With DFT (r2SCAN), we obtain for the (001) surface of VRh2Zn [Pmmm] (ending in half a plane of Zn over Rh) a surface energy of 2.04 J/m².

With r²SCAN+rVV10, we obtain for a (112̄0)-oriented surface of Mn₃SbTe₃ [P6₃/m] (terminated by a half-occupied layer of Sb over Mn) a surface energy of 0.45 J/m².

With DFT (r2SCAN), we obtain for a (100)-oriented surface of WMo [Fd3̄m] (terminated by WMo over WMo) a surface energy of 3.96 J/m².

With DFT (r2SCAN), we obtain for a (112̄0)-oriented surface of Ga₃O₃(PO₄) [R3m] (terminated by GaO over O) a surface energy of 1.94 J/m².

With r²SCAN+U, we obtain for a (110)-oriented surface of BaMoOF₄ [Pbcm] (terminated by F over Ba) a surface energy of 0.42 J/m².

Calculations on a (101)-oriented surface of GeTaS₃ [Pnma] (terminated by Ge over S and S) with r²SCAN+rVV10 yield a surface energy of 0.15 J/m².

With DFT (r2SCAN), we obtain for a (310)-oriented surface of Mo₅As₄ [I4/m] (terminated by As over Mo, As and Mo) a surface energy of 1.36 J/m².

Calculations on a (201̄)-oriented surface of Co₃Ge₄ [C2/m] (terminated by Ge over Ge and Co) with DFT (r2SCAN) yield a surface energy of 1.37 J/m².

Calculations on a (101̄)-oriented surface of TeSeO [P2₁/m] (terminated by Te over O) with r²SCAN+rVV10 yield a surface energy of 0.27 J/m².

With DFT (r2SCAN), we obtain for a (100)-oriented surface of Y₄GeO₈ [Pnma] (terminated by 2 O over Y and Ge) a surface energy of 0.79 J/m².

With DFT (r2SCAN), we obtain for a (314̄2)-oriented surface of Sr₇Zr(BO₃)₆ [R3̄] (terminated by 2 O over O) a surface energy of 1.22 J/m².

With DFT (r2SCAN), we obtain for the (11-20) surface of CuPt-ordered GaAlAs2 [R3m] (ending in GaAlAs2 over GaAlAs2) a surface energy of 0.78 J/m².

With DFT (r2SCAN), we obtain for a (101)-oriented surface of LiPd₂Tl [I4/mmm] (terminated by a half-occupied layer of Li over Pd) a surface energy of 1.03 J/m².

Calculations on a (105)-oriented surface of Mn₄CoAl₅ [P4/mmm] (terminated by Mn₄CoAl₅ over Mn₄CoAl₅) with DFT (r2SCAN) yield a surface energy of 1.73 J/m².

With r²SCAN+rVV10, we obtain for the (001) surface of AuSbTe [C2/c] (ending in Te over Au) a surface energy of 0.60 J/m².

Calculations on a (110)-oriented surface of BeGeSb₂ [I4̄2d] (terminated by Sb over BeGe) with r²SCAN+rVV10 yield a surface energy of 0.90 J/m².

With r²SCAN+rVV10, we obtain for a (101̄1)-oriented surface of Ge₂Te₃ [P3̄1m] (terminated by Te over Ge) a surface energy of 0.40 J/m².

Calculations on a (010)-oriented surface of Na₃MgHP₂O₈ [P1̄] (terminated by a half-occupied layer of NaMg over 2 O) with DFT (r2SCAN) yield a surface energy of 0.78 J/m².

With DFT (r2SCAN), we obtain for the (110) surface of Rh2CuGe [Fm-3m] (ending in Rh2CuGe over Rh2CuGe) a surface energy of 1.75 J/m².

With r²SCAN+rVV10, we obtain for a (0001)-oriented surface of CdI2-type silicon disulfide (terminated by S over Si) a surface energy of 0.15 J/m².

With DFT (r2SCAN), we obtain for a (011̄2)-oriented surface of ScGa(BO₃)₂ [R3̄] (terminated by BO over 2 O) a surface energy of 1.23 J/m².

With r²SCAN+rVV10, we obtain for a (001)-oriented surface of LaAsTe [Pnma] (terminated by LaTe over As) a surface energy of 1.01 J/m².

Calculations on a (100)-oriented surface of Y₃Ir₂Ge₃ [Cmcm] (terminated by Y₃Ir₂Ge₃ over Y₃Ir₂Ge₃) with DFT (r2SCAN) yield a surface energy of 1.65 J/m².

Calculations on a (110)-oriented surface of Ti₅CuSb₂ [I4/mcm] (terminated by a half-occupied layer of Ti₂Sb₂ over 2 Ti) with DFT (r2SCAN) yield a surface energy of 1.35 J/m².

Calculations on a (001)-oriented surface of LaNiSn₂ [Cmcm] (terminated by LaNiSn₂ over LaNiSn₂) with DFT (r2SCAN) yield a surface energy of 0.92 J/m².

Calculations on the (101) surface of ZrTiAs [I4/mmm] (ending in half a plane of Ti over Zr) with DFT (r2SCAN) yield a surface energy of 2.16 J/m².

Calculations on the (100) surface of Ba2PdAs2 [C2/m] (ending in Ba over As) with r²SCAN+rVV10 yield a surface energy of 0.87 J/m².

Calculations on a (112)-oriented surface of Tl₃B₃S₁₀ [P1̄] (terminated by 2 S over 2 S and S) with DFT (r2SCAN) yield a surface energy of 0.13 J/m².

With DFT (r2SCAN), we obtain for a (010)-oriented surface of double perovskite Ca₂AlTaO₆ (terminated by 2 O over Ca) a surface energy of 1.65 J/m².

Calculations on a (111)-oriented surface of Ca₂VO₄ [Pbam] (terminated by 2 O over CaO) with r²SCAN+U yield a surface energy of 0.80 J/m².

With DFT (r2SCAN), we obtain for the (010) surface of BaMgF4 [Cmc21] (ending in F over F and Ba) a surface energy of 0.38 J/m².

With DFT (r2SCAN), we obtain for a (0001)-oriented surface of EuZnGe [P6₃/mmc] (terminated by a half-occupied layer of Eu over ZnGe) a surface energy of 1.07 J/m².